Relaxed structures from a DFT study of N on Si's site at the Si core of the basal 90° Shockley partial in SiC (P63mc)

They can include metastable forms and reference structures, such as a clean host or a free molecule. Learned potentials proposed many of the starting structures, and made any amorphous part.

The defect in the dipole's cell (C448NSi447, net moment 1 μB), relaxed in r2SCAN:
896
Lattice="19.5304 -20.1947 -1.4829 17.7455 20.1947 1.5496 0 0 12.3107" pbc="T T T"
C 7.01 -2.982 -0.082
Si 5.332 -2.255 -0.098
C 19.113 -17.966 -0.008
Si 20.908 -17.343 -0.018
C 15.701 -15.418 0.01
C 20.99 -15.449 0.001
Si 17.472 -14.796 0.009
Si 22.781 -14.824 0.003
C 17.504 -12.905 0.023
C 22.818 -12.919 0.025
Si 15.739 -12.278 0.026
Si 21.045 -12.284 0.025
Si 26.391 -12.31 0.045
C 10.43 -10.425 0.029
C 15.737 -10.399 0.038
C 21.054 -10.388 0.04
C 26.4 -10.391 0.049
Si 13.963 -9.783 0.039
Si 19.273 -9.759 0.042
Si 24.62 -9.743 0.045
C 8.648 -7.959 0.007
Si 10.42 -7.363 0.039
C 31.809 -5.296 0.041
Si 6.934 -4.856 -0.031
Si 28.184 -4.569 0.048
C 33.744 -2.807 0.02
C 28.17 -2.605 0.037
Si 31.986 -2.126 0.019
C 13.94 -7.904 0.053
C 19.25 -7.862 0.056
C 24.617 -7.826 0.054
C 29.973 -7.816 0.054
Si 15.695 -7.261 0.059
Si 21.022 -7.229 0.057
Si 26.4 -7.17 0.056
C 10.411 -5.513 0.062
C 15.642 -5.377 0.078
C 20.968 -5.338 0.069
C 26.386 -5.249 0.061
Si 12.137 -4.822 0.082
Si 17.39 -4.729 0.078
Si 22.737 -4.69 0.07
C 12.082 -2.936 0.126
C 17.274 -2.836 0.094
C 22.622 -2.798 0.082
Si 15.479 -2.22 0.111
Si 20.795 -2.189 0.085
Si 26.261 -2.064 0.071
C 15.252 -0.334 0.137
C 20.584 -0.306 0.096
C 26.02 -0.196 0.094
Si 18.773 0.322 0.101
Si 24.133 0.374 0.086
Si 10.319 -2.41 0.154
Si 13.425 0.278 0.189
C 9.896 -0.576 0.451
C 8.308 -0.561 1.102
C 29.675 -0.069 1.27
Si 7.889 -2.394 1.443
C 2.929 -0.318 1.429
Si 4.759 0.293 1.375
C 4.94 2.184 1.438
Si 6.779 2.769 1.442
Si 18.253 -17.33 1.534
C 23.66 -15.47 1.538
C 18.334 -15.439 1.545
Si 20.115 -14.81 1.544
Si 7.767 -7.356 1.539
C 7.779 -5.5 1.523
C 4.436 -2.877 1.454
Si 2.712 -2.214 1.462
Si 29.21 -1.991 1.507
C 34.901 -0.287 1.546
Si 36.695 0.336 1.536
Si 31.468 0.412 1.488
Si 33.385 2.893 1.549
Si 28.186 2.961 1.543
C 6.822 4.678 1.496
C 28.198 4.825 1.544
Si 10.43 10.446 1.544
C 15.799 12.315 1.536
C 21.1 12.281 1.536
Si 17.584 12.934 1.533
Si 22.872 12.883 1.537
Si 12.24 12.99 1.535
C 17.643 14.826 1.515
C 22.908 14.76 1.515
Si 14.1 15.494 1.518
Si 19.434 15.452 1.508
C 19.554 17.35 1.48
Si 17.811 17.998 1.488
Si 14.84 -14.775 1.551
C 14.861 -12.894 1.563
C 20.154 -12.911 1.561
C 25.491 -12.942 1.577
Si 13.093 -12.278 1.564
Si 18.386 -12.281 1.564
Si 23.715 -12.292 1.569
C 13.088 -10.412 1.574
C 18.39 -10.393 1.578
C 23.727 -10.386 1.581
Si 11.313 -9.815 1.571
Si 16.614 -9.766 1.58
Si 21.944 -9.752 1.581
Si 27.292 -9.741 1.591
C 11.301 -7.952 1.579
C 16.587 -7.877 1.595
C 21.929 -7.848 1.593
C 27.297 -7.812 1.593
Si 13.053 -7.302 1.593
Si 18.351 -7.243 1.597
Si 23.708 -7.204 1.595
Si 29.08 -7.162 1.592
C 13.017 -5.428 1.616
C 18.293 -5.356 1.612
C 23.668 -5.305 1.604
C 29.095 -5.227 1.584
Si 9.542 -4.922 1.602
Si 14.75 -4.754 1.622
Si 20.052 -4.714 1.611
Si 25.449 -4.633 1.601
Si 30.92 -4.636 1.579
C 14.649 -2.861 1.649
C 19.931 -2.822 1.621
C 25.365 -2.729 1.609
C 30.995 -2.723 1.559
Si 18.123 -2.203 1.631
Si 23.502 -2.156 1.615
Si 34.675 -2.18 1.555
C 17.918 -0.317 1.64
C 23.276 -0.276 1.622
Si 21.446 0.338 1.621
C 10.51 2.085 1.646
C 15.938 2.203 1.635
C 21.258 2.227 1.611
C 31.622 2.29 1.551
C 26.442 2.372 1.604
Si 12.303 2.771 1.641
Si 17.701 2.838 1.619
Si 22.998 2.869 1.606
C 12.237 4.675 1.599
C 17.615 4.727 1.596
C 22.927 4.753 1.589
Si 8.629 5.29 1.56
Si 14.021 5.334 1.595
Si 19.381 5.364 1.59
Si 24.671 5.417 1.581
Si 29.955 5.438 1.562
C 8.638 7.224 1.554
C 13.992 7.243 1.574
C 19.34 7.257 1.574
C 24.647 7.289 1.573
C 29.957 7.309 1.573
Si 12.205 7.87 1.567
Si 17.559 7.881 1.572
Si 22.873 7.888 1.572
Si 28.184 7.911 1.572
C 12.207 9.785 1.551
C 17.551 9.773 1.556
C 22.859 9.76 1.56
Si 15.776 10.412 1.552
Si 21.091 10.394 1.554
Si 26.399 10.371 1.567
C 9.556 -3.091 1.665
Si 12.866 -2.262 1.674
Si 16.105 0.309 1.664
C 12.575 -0.378 1.755
Si 26.7 0.53 1.752
Si 10.704 0.185 1.889
Si 7.492 0.206 2.751
Si 28.848 0.565 2.844
C 5.619 -0.361 2.884
Si 6.934 -4.857 3.047
C 7.01 -2.982 2.995
Si 5.332 -2.255 2.98
Si 2.074 0.322 2.981
C 7.686 2.105 2.971
C 2.244 2.214 2.999
Si 4.058 2.827 2.987
Si 5.933 5.335 3.037
Si 22.07 15.42 3.046
C 16.898 17.365 3.034
C 19.104 -17.968 3.071
Si 20.903 -17.345 3.061
C 20.986 -15.45 3.079
C 15.693 -15.424 3.087
Si 17.466 -14.801 3.087
Si 22.779 -14.825 3.081
C 17.502 -12.907 3.1
C 22.817 -12.92 3.102
Si 15.738 -12.277 3.104
Si 21.044 -12.285 3.103
Si 26.391 -12.31 3.123
C 10.428 -10.428 3.106
C 15.737 -10.398 3.117
C 21.053 -10.389 3.117
C 26.4 -10.392 3.126
Si 13.963 -9.784 3.117
Si 19.273 -9.759 3.12
Si 24.62 -9.744 3.123
C 8.648 -7.96 3.084
C 13.94 -7.905 3.13
C 19.25 -7.863 3.133
C 24.617 -7.826 3.132
C 29.972 -7.816 3.132
Si 10.42 -7.363 3.117
Si 15.695 -7.261 3.137
Si 21.022 -7.229 3.134
Si 26.4 -7.169 3.132
C 10.411 -5.513 3.139
C 20.967 -5.338 3.146
C 31.808 -5.303 3.117
C 26.384 -5.246 3.136
Si 22.737 -4.691 3.144
Si 28.181 -4.559 3.113
C 22.621 -2.797 3.149
C 33.732 -2.804 3.095
C 28.173 -2.574 3.088
Si 31.964 -2.138 3.095
C 32.233 -0.254 3.056
Si 34.037 0.354 3.074
C 34.216 2.243 3.088
C 29.022 2.4 3.087
Si 9.545 2.694 3.138
Si 20.359 2.85 3.147
Si 30.78 2.947 3.087
Si 25.579 2.954 3.139
C 9.529 4.629 3.117
C 14.936 4.712 3.139
C 20.278 4.736 3.13
C 25.553 4.817 3.122
C 30.821 4.817 3.1
Si 11.321 5.3 3.129
Si 16.71 5.355 3.132
Si 22.034 5.377 3.125
Si 27.312 5.438 3.098
C 11.312 7.225 3.108
C 16.671 7.254 3.113
C 21.998 7.263 3.112
C 27.302 7.304 3.105
Si 9.532 7.871 3.094
Si 14.885 7.877 3.11
Si 20.222 7.882 3.11
Si 25.525 7.898 3.11
C 9.538 9.795 3.083
C 14.882 9.778 3.094
C 20.208 9.766 3.096
C 25.514 9.761 3.105
Si 13.104 10.425 3.088
Si 18.439 10.404 3.092
Si 23.74 10.379 3.097
C 13.125 12.339 3.075
C 18.457 12.301 3.075
C 23.74 12.253 3.08
Si 20.234 12.917 3.072
Si 14.919 12.951 3.073
C 14.975 14.846 3.059
C 20.288 14.807 3.052
Si 16.778 15.468 3.053
C 15.642 -5.377 3.156
Si 12.138 -4.822 3.159
Si 17.39 -4.728 3.155
C 12.082 -2.937 3.204
C 17.274 -2.836 3.17
Si 10.319 -2.41 3.232
Si 15.479 -2.22 3.188
Si 20.793 -2.187 3.156
Si 26.227 -2.067 3.161
C 15.252 -0.334 3.213
C 20.581 -0.304 3.155
Si 18.771 0.323 3.169
Si 24.061 0.367 3.194
C 13.245 2.171 3.191
C 18.606 2.215 3.158
C 23.872 2.256 3.151
Si 15.019 2.819 3.171
C 25.858 -0.216 3.257
Si 13.426 0.279 3.266
C 9.896 -0.576 3.529
C 8.309 -0.561 4.18
C 4.436 -2.877 4.532
Si 7.889 -2.394 4.521
Si 2.712 -2.214 4.54
C 2.931 -0.318 4.508
C 29.593 -0.187 4.472
Si 4.759 0.292 4.453
C 4.94 2.184 4.516
Si 6.78 2.768 4.52
Si 18.241 -17.333 4.611
C 23.659 -15.47 4.615
C 18.329 -15.441 4.623
Si 14.834 -14.78 4.629
Si 20.112 -14.812 4.621
C 14.859 -12.897 4.641
C 20.153 -12.912 4.638
Si 13.093 -12.279 4.643
Si 18.385 -12.282 4.642
Si 23.714 -12.293 4.646
Si 11.312 -9.817 4.649
Si 7.767 -7.357 4.617
C 7.779 -5.5 4.6
C 30.989 -2.75 4.638
Si 34.659 -2.18 4.634
Si 29.196 -2.043 4.612
C 34.858 -0.286 4.624
Si 36.673 0.336 4.614
Si 31.386 0.394 4.577
C 31.588 2.277 4.622
Si 33.362 2.884 4.625
Si 28.172 3.009 4.633
C 6.822 4.678 4.574
C 28.185 4.856 4.64
Si 8.629 5.29 4.638
Si 29.953 5.444 4.641
C 8.638 7.224 4.632
Si 12.205 7.87 4.645
Si 17.559 7.881 4.649
Si 22.873 7.888 4.649
Si 28.182 7.906 4.65
C 12.207 9.785 4.629
C 17.55 9.773 4.634
C 22.858 9.761 4.638
Si 10.43 10.446 4.622
Si 15.776 10.412 4.63
Si 21.09 10.394 4.632
Si 26.398 10.371 4.644
C 15.798 12.315 4.615
C 21.1 12.281 4.614
Si 17.584 12.934 4.611
Si 22.872 12.883 4.614
Si 12.239 12.986 4.612
C 17.643 14.827 4.595
C 22.908 14.76 4.593
Si 14.096 15.493 4.595
Si 19.434 15.452 4.587
C 19.553 17.35 4.56
Si 17.81 17.998 4.569
C 18.007 19.893 4.557
C 25.49 -12.942 4.655
C 13.088 -10.412 4.653
C 18.389 -10.394 4.656
C 23.726 -10.387 4.658
Si 16.614 -9.766 4.658
Si 21.943 -9.753 4.659
Si 27.292 -9.741 4.668
C 11.301 -7.954 4.657
C 16.587 -7.876 4.673
C 21.927 -7.85 4.671
C 27.295 -7.812 4.67
Si 13.052 -7.303 4.671
Si 18.351 -7.243 4.675
Si 23.705 -7.208 4.672
Si 29.076 -7.159 4.668
C 13.018 -5.428 4.694
C 18.293 -5.355 4.69
C 23.662 -5.31 4.681
C 29.087 -5.221 4.66
Si 9.542 -4.922 4.679
Si 14.75 -4.754 4.699
Si 20.052 -4.713 4.687
Si 25.441 -4.645 4.679
Si 30.919 -4.648 4.656
C 9.557 -3.091 4.743
C 14.65 -2.861 4.727
C 19.932 -2.82 4.696
C 25.341 -2.751 4.688
Si 18.123 -2.201 4.707
Si 23.477 -2.157 4.693
C 17.917 -0.316 4.713
C 23.186 -0.282 4.703
Si 16.104 0.309 4.739
Si 21.4 0.337 4.699
C 10.51 2.085 4.724
C 15.937 2.203 4.712
C 21.245 2.229 4.689
C 26.432 2.38 4.685
Si 12.304 2.771 4.718
Si 17.7 2.838 4.696
Si 22.985 2.875 4.683
C 12.238 4.675 4.677
C 17.615 4.727 4.674
C 22.924 4.758 4.667
Si 14.021 5.334 4.673
Si 19.381 5.365 4.667
Si 24.67 5.421 4.659
C 13.992 7.243 4.652
C 19.341 7.257 4.651
C 24.648 7.291 4.652
C 29.957 7.312 4.651
Si 12.866 -2.262 4.752
C 12.577 -0.378 4.833
Si 26.594 0.53 4.869
Si 10.705 0.185 4.966
Si 7.493 0.206 5.828
C 5.621 -0.361 5.962
Si 28.75 0.542 6.02
C 7.687 2.105 6.048
C 19.102 -17.969 6.144
Si 20.902 -17.345 6.136
Si 6.935 -4.857 6.125
C 7.011 -2.983 6.073
Si 5.333 -2.256 6.058
Si 2.069 0.321 6.055
C 2.242 2.213 6.075
Si 4.057 2.827 6.064
Si 5.932 5.335 6.114
Si 20.234 12.917 6.15
C 14.971 14.849 6.138
C 20.288 14.807 6.13
Si 22.07 15.42 6.124
Si 16.774 15.47 6.131
C 16.887 17.368 6.112
C 20.986 -15.45 6.156
C 15.689 -15.425 6.166
Si 17.464 -14.802 6.165
Si 22.779 -14.826 6.158
C 17.501 -12.908 6.178
C 22.817 -12.92 6.18
Si 15.738 -12.278 6.182
Si 21.043 -12.285 6.18
Si 26.391 -12.31 6.2
C 10.429 -10.429 6.186
C 15.737 -10.399 6.194
C 21.053 -10.39 6.194
C 26.4 -10.392 6.204
Si 13.963 -9.784 6.195
Si 19.273 -9.759 6.197
Si 24.62 -9.744 6.2
C 8.648 -7.96 6.162
C 13.94 -7.905 6.208
C 19.249 -7.863 6.211
C 24.614 -7.828 6.209
C 29.969 -7.813 6.21
Si 10.42 -7.363 6.195
Si 15.695 -7.261 6.214
Si 21.021 -7.23 6.212
Si 26.397 -7.173 6.21
C 10.412 -5.513 6.217
C 15.643 -5.376 6.234
C 20.965 -5.339 6.224
C 26.379 -5.253 6.215
C 31.804 -5.305 6.198
Si 12.138 -4.822 6.237
Si 17.391 -4.727 6.233
Si 22.734 -4.693 6.223
Si 28.171 -4.563 6.199
C 17.276 -2.834 6.249
C 22.612 -2.801 6.232
C 33.717 -2.8 6.176
C 28.152 -2.583 6.184
Si 20.785 -2.186 6.237
Si 26.194 -2.085 6.232
Si 31.941 -2.142 6.177
C 20.555 -0.303 6.24
C 32.166 -0.251 6.156
Si 33.997 0.355 6.16
C 18.601 2.216 6.237
C 34.197 2.241 6.165
C 23.857 2.258 6.227
C 29.007 2.381 6.162
Si 9.546 2.694 6.215
Si 15.019 2.819 6.249
Si 20.353 2.851 6.227
Si 30.764 2.937 6.165
Si 25.566 2.963 6.214
C 9.529 4.629 6.194
C 14.936 4.712 6.217
C 20.276 4.737 6.209
C 25.548 4.821 6.203
C 30.814 4.81 6.178
Si 11.322 5.3 6.207
Si 16.71 5.355 6.21
Si 22.033 5.38 6.204
Si 27.307 5.448 6.188
C 11.312 7.225 6.186
C 16.672 7.254 6.191
C 21.998 7.265 6.191
C 27.299 7.311 6.191
Si 9.532 7.871 6.171
Si 14.885 7.877 6.188
Si 20.221 7.882 6.188
Si 25.524 7.901 6.19
C 9.537 9.795 6.161
C 14.881 9.777 6.171
C 20.208 9.766 6.173
C 25.513 9.763 6.184
Si 13.104 10.425 6.166
Si 18.439 10.405 6.17
Si 23.74 10.379 6.175
C 13.123 12.339 6.154
C 18.457 12.301 6.153
C 23.74 12.253 6.158
Si 14.917 12.951 6.151
C 12.083 -2.936 6.282
Si 10.319 -2.41 6.31
Si 15.48 -2.219 6.266
C 15.255 -0.333 6.291
C 25.72 -0.248 6.292
Si 13.427 0.279 6.344
Si 18.759 0.323 6.251
Si 23.97 0.364 6.256
C 13.245 2.172 6.269
C 9.897 -0.576 6.606
C 8.309 -0.561 7.258
Si 4.76 0.292 7.529
C 4.436 -2.877 7.609
Si 7.89 -2.394 7.598
Si 2.712 -2.214 7.616
C 2.931 -0.318 7.581
C 4.94 2.184 7.593
Si 6.78 2.768 7.597
C 19.55 17.351 7.636
Si 17.805 17.998 7.645
C 17.998 19.893 7.629
Si 18.247 -17.331 7.686
C 23.66 -15.47 7.692
C 18.331 -15.44 7.7
Si 14.837 -14.778 7.708
Si 20.113 -14.811 7.698
C 14.86 -12.896 7.719
C 20.154 -12.912 7.716
C 25.49 -12.942 7.732
Si 13.092 -12.281 7.721
Si 18.385 -12.282 7.719
Si 23.715 -12.292 7.724
C 13.088 -10.413 7.731
C 18.389 -10.393 7.733
C 23.726 -10.386 7.736
Si 11.313 -9.815 7.727
Si 16.614 -9.766 7.736
Si 21.943 -9.753 7.736
Si 27.291 -9.741 7.746
C 11.301 -7.952 7.734
C 21.926 -7.85 7.749
C 27.294 -7.812 7.749
Si 7.768 -7.357 7.695
Si 13.053 -7.302 7.749
Si 29.075 -7.158 7.748
C 7.779 -5.5 7.678
C 29.082 -5.218 7.744
Si 30.912 -4.643 7.735
C 30.972 -2.739 7.723
Si 34.656 -2.18 7.71
Si 29.165 -2.038 7.732
C 34.853 -0.286 7.694
C 29.48 -0.169 7.727
Si 36.67 0.336 7.686
Si 31.334 0.404 7.706
C 31.574 2.279 7.709
Si 33.354 2.882 7.706
Si 28.178 2.982 7.722
C 6.822 4.678 7.651
C 22.922 4.759 7.746
C 28.184 4.838 7.725
Si 8.629 5.29 7.715
Si 19.38 5.365 7.746
Si 24.668 5.422 7.742
Si 29.951 5.437 7.722
C 8.638 7.224 7.709
C 13.992 7.243 7.73
C 19.34 7.258 7.73
C 24.647 7.291 7.732
C 29.956 7.308 7.73
Si 12.205 7.87 7.723
Si 17.559 7.881 7.727
Si 22.872 7.888 7.728
Si 28.182 7.905 7.733
C 12.206 9.786 7.707
C 17.55 9.773 7.711
C 22.858 9.761 7.716
Si 10.428 10.447 7.7
Si 15.776 10.412 7.708
Si 21.09 10.394 7.71
Si 26.399 10.37 7.723
C 15.798 12.315 7.692
C 21.1 12.281 7.692
Si 17.583 12.934 7.689
Si 22.872 12.882 7.692
Si 12.238 12.985 7.691
C 17.641 14.828 7.672
C 22.908 14.76 7.67
Si 14.09 15.495 7.674
Si 19.433 15.453 7.664
C 16.587 -7.876 7.751
Si 18.351 -7.243 7.752
Si 23.704 -7.209 7.75
C 13.018 -5.428 7.772
C 18.293 -5.355 7.768
C 23.66 -5.311 7.76
Si 9.542 -4.922 7.757
Si 14.751 -4.754 7.777
Si 20.052 -4.713 7.767
Si 25.439 -4.648 7.759
C 9.557 -3.091 7.82
C 14.651 -2.86 7.804
C 19.932 -2.819 7.779
C 25.334 -2.757 7.77
Si 12.867 -2.262 7.829
Si 18.123 -2.201 7.788
Si 23.468 -2.157 7.774
C 17.917 -0.315 7.8
C 23.155 -0.284 7.788
Si 16.104 0.309 7.821
Si 21.383 0.336 7.784
Si 26.483 0.513 7.794
C 10.51 2.085 7.801
C 15.937 2.203 7.792
C 21.241 2.229 7.769
C 26.432 2.364 7.752
Si 12.304 2.771 7.796
Si 17.7 2.838 7.776
Si 22.98 2.877 7.763
C 12.238 4.675 7.754
C 17.615 4.727 7.753
Si 14.021 5.334 7.751
C 12.577 -0.378 7.911
Si 10.705 0.185 8.044
Si 7.492 0.206 8.906
C 5.62 -0.361 9.039
Si 5.333 -2.255 9.135
Si 2.073 0.322 9.129
C 7.686 2.105 9.126
Si 4.058 2.827 9.14
C 19.11 -17.967 9.22
Si 20.907 -17.343 9.213
C 15.699 -15.419 9.244
C 20.989 -15.449 9.233
Si 17.47 -14.797 9.243
Si 22.78 -14.825 9.235
C 8.648 -7.96 9.24
Si 6.935 -4.857 9.202
C 7.011 -2.983 9.15
C 32.185 -0.25 9.239
Si 34.013 0.355 9.235
C 2.244 2.214 9.151
C 34.206 2.243 9.24
Si 5.933 5.335 9.192
Si 9.532 7.871 9.249
C 9.537 9.795 9.238
C 14.881 9.777 9.249
Si 13.104 10.425 9.244
Si 18.439 10.404 9.247
C 13.123 12.339 9.232
C 18.457 12.301 9.23
C 23.741 12.252 9.236
Si 20.234 12.917 9.227
Si 14.917 12.952 9.229
C 14.97 14.85 9.215
C 20.288 14.807 9.206
Si 22.07 15.42 9.201
Si 16.774 15.47 9.208
C 16.885 17.369 9.188
C 17.503 -12.905 9.257
C 22.818 -12.919 9.258
Si 15.738 -12.279 9.26
Si 21.045 -12.284 9.258
Si 26.391 -12.31 9.278
C 10.43 -10.427 9.263
C 15.737 -10.399 9.272
C 21.053 -10.389 9.272
C 26.4 -10.392 9.282
Si 13.963 -9.784 9.272
Si 19.273 -9.759 9.275
Si 24.62 -9.744 9.278
C 13.94 -7.905 9.286
C 19.25 -7.863 9.289
C 24.616 -7.826 9.287
C 29.971 -7.815 9.286
Si 10.42 -7.363 9.272
Si 15.695 -7.261 9.292
Si 21.021 -7.229 9.29
Si 26.399 -7.17 9.29
C 10.412 -5.513 9.294
C 15.643 -5.377 9.311
C 20.966 -5.338 9.303
C 31.805 -5.3 9.275
C 26.382 -5.247 9.296
Si 12.138 -4.822 9.315
Si 17.39 -4.728 9.311
Si 22.735 -4.692 9.304
Si 28.176 -4.554 9.292
C 17.275 -2.835 9.328
C 22.617 -2.798 9.318
C 33.722 -2.799 9.255
C 28.161 -2.563 9.294
Si 15.48 -2.219 9.344
Si 20.789 -2.186 9.321
Si 26.201 -2.075 9.302
Si 31.947 -2.136 9.254
C 20.568 -0.303 9.336
C 25.748 -0.239 9.314
Si 18.765 0.323 9.338
Si 23.994 0.364 9.314
C 13.245 2.172 9.347
C 18.603 2.215 9.318
C 23.862 2.257 9.298
C 29.017 2.393 9.266
Si 9.545 2.694 9.293
Si 15.019 2.819 9.327
Si 20.356 2.85 9.308
Si 30.772 2.942 9.257
Si 25.574 2.955 9.296
C 9.529 4.629 9.272
C 14.936 4.712 9.295
C 20.277 4.737 9.289
C 25.552 4.815 9.28
C 30.818 4.813 9.261
Si 11.321 5.3 9.284
Si 16.71 5.355 9.288
Si 22.033 5.378 9.284
Si 27.314 5.43 9.276
C 11.311 7.225 9.263
C 16.671 7.254 9.269
C 21.998 7.264 9.269
C 27.303 7.298 9.274
Si 14.885 7.877 9.266
Si 20.221 7.882 9.266
Si 25.526 7.897 9.27
C 20.208 9.766 9.251
C 25.515 9.76 9.262
Si 23.741 10.378 9.253
C 12.083 -2.936 9.359
Si 10.319 -2.41 9.387
C 15.254 -0.334 9.371
Si 13.427 0.279 9.422
Si 28.774 0.559 9.424
C 9.896 -0.576 9.684
C 8.308 -0.561 10.335
Si 4.759 0.292 10.606
C 4.436 -2.877 10.686
Si 7.889 -2.394 10.676
Si 2.713 -2.214 10.694
C 2.931 -0.318 10.659
Si 26.683 0.522 10.743
C 4.94 2.184 10.67
Si 6.779 2.769 10.674
C 6.822 4.678 10.729
C 17.642 14.827 10.748
C 22.908 14.76 10.748
Si 19.434 15.452 10.741
C 19.552 17.35 10.712
Si 17.808 17.998 10.72
C 18.006 19.893 10.698
Si 18.261 -17.327 10.765
C 23.661 -15.469 10.77
C 18.338 -15.436 10.778
Si 14.838 -14.784 10.785
Si 20.118 -14.808 10.777
C 14.857 -12.9 10.797
C 20.156 -12.91 10.794
C 25.491 -12.942 10.81
Si 13.093 -12.279 10.798
Si 18.387 -12.28 10.797
Si 23.715 -12.292 10.801
C 13.089 -10.412 10.808
C 18.39 -10.392 10.811
C 23.727 -10.386 10.814
Si 11.314 -9.814 10.804
Si 16.614 -9.766 10.813
Si 21.943 -9.752 10.814
Si 27.292 -9.741 10.824
C 11.302 -7.952 10.812
C 16.587 -7.876 10.828
C 21.928 -7.848 10.826
C 27.296 -7.811 10.827
Si 7.767 -7.356 10.772
Si 13.053 -7.302 10.826
Si 18.351 -7.243 10.83
Si 23.707 -7.206 10.828
Si 29.079 -7.161 10.824
C 7.779 -5.5 10.756
C 13.018 -5.428 10.849
C 18.293 -5.355 10.846
C 23.665 -5.307 10.839
C 29.092 -5.225 10.82
Si 9.542 -4.922 10.835
Si 20.052 -4.714 10.845
Si 25.445 -4.638 10.84
Si 30.917 -4.634 10.813
C 30.988 -2.723 10.804
Si 34.67 -2.179 10.785
C 34.889 -0.286 10.76
Si 36.689 0.336 10.757
Si 31.447 0.413 10.82
C 21.253 2.228 10.848
C 31.617 2.289 10.787
C 26.441 2.369 10.826
Si 22.993 2.871 10.841
Si 33.381 2.891 10.785
Si 28.186 2.958 10.82
C 12.237 4.675 10.832
C 17.615 4.727 10.831
C 22.925 4.755 10.824
C 28.198 4.822 10.827
Si 8.629 5.29 10.793
Si 14.021 5.334 10.829
Si 19.38 5.365 10.825
Si 24.671 5.417 10.82
Si 29.954 5.436 10.803
C 8.638 7.224 10.787
C 13.992 7.243 10.807
C 19.34 7.257 10.808
C 24.647 7.288 10.809
C 29.957 7.307 10.809
Si 12.205 7.87 10.801
Si 17.559 7.881 10.805
Si 22.872 7.887 10.806
Si 28.184 7.908 10.81
C 12.206 9.785 10.785
C 17.55 9.773 10.789
C 22.859 9.76 10.793
Si 10.429 10.447 10.777
Si 15.776 10.412 10.785
Si 21.091 10.394 10.787
Si 26.399 10.371 10.8
C 15.798 12.315 10.769
C 21.1 12.281 10.769
Si 17.584 12.934 10.766
Si 22.872 12.882 10.77
Si 12.238 12.988 10.769
Si 14.092 15.496 10.752
Si 14.75 -4.754 10.855
C 9.556 -3.091 10.898
C 14.649 -2.861 10.882
C 19.932 -2.821 10.859
C 25.355 -2.738 10.855
Si 12.866 -2.262 10.907
Si 18.123 -2.202 10.867
Si 23.491 -2.157 10.856
Si 29.201 -1.988 10.856
C 17.917 -0.317 10.88
C 23.236 -0.279 10.883
Si 16.105 0.309 10.9
Si 21.426 0.337 10.873
C 10.51 2.085 10.879
C 15.938 2.203 10.87
Si 12.304 2.771 10.874
Si 17.701 2.838 10.855
C 12.576 -0.378 10.989
C 29.655 -0.071 11.015
Si 10.704 0.185 11.122
Si 7.491 0.206 11.984
C 5.618 -0.361 12.117
Si 2.075 0.322 12.209
C 7.686 2.105 12.203
C 2.245 2.214 12.23
Si 4.059 2.827 12.218
C 32.321 -0.252 12.307
Si 34.082 0.356 12.312
N 29.074 0.603 12.306
C 29.062 2.184 12.328
C 34.229 2.247 12.32
Si 30.791 2.92 12.327
C 9.529 4.629 12.35
C 30.812 4.796 12.336
Si 5.933 5.335 12.269
Si 27.309 5.447 12.343
C 11.311 7.225 12.341
C 16.671 7.254 12.347
C 21.998 7.263 12.346
C 27.299 7.311 12.346
Si 9.532 7.871 12.327
Si 14.885 7.877 12.343
Si 20.222 7.882 12.344
Si 25.524 7.901 12.345
C 9.538 9.795 12.316
C 14.881 9.778 12.326
C 20.209 9.766 12.329
C 25.513 9.763 12.339
Si 13.104 10.425 12.322
Si 18.439 10.404 12.325
Si 23.74 10.379 12.33
C 13.124 12.34 12.309
C 18.457 12.301 12.307
C 23.74 12.253 12.314
Si 20.235 12.917 12.304
Si 14.919 12.951 12.305
C 14.973 14.848 12.29
C 20.288 14.807 12.284
Si 22.07 15.42 12.278
Si 16.777 15.469 12.285
C 16.895 17.366 12.264
C 13.245 2.171 12.425
C 18.608 2.215 12.394
C 23.883 2.255 12.378
Si 9.545 2.694 12.371
Si 15.019 2.819 12.405
Si 20.361 2.85 12.384
Si 25.589 2.946 12.37
C 14.935 4.712 12.372
C 20.278 4.736 12.365
C 25.557 4.813 12.356
Si 11.321 5.3 12.362
Si 16.71 5.355 12.366
Si 22.035 5.377 12.36
C 18.008 19.894 13.78
